Ba₃Pd₃Zn [No. 12]
functional: DFT-r2SCAN
volume: 28 Å³/atom